Simulation summary

CH2CC adsorbed on Ru(0001)
functional: rev-vdW-DF2
Bader charge on the adsorbate (net): -0.74 e
ΔWF on adsorption, 1.02 nm² per adsorbate: -0.25 eV
highest-frequency harmonic mode of the adsorbate: 3070 cm-1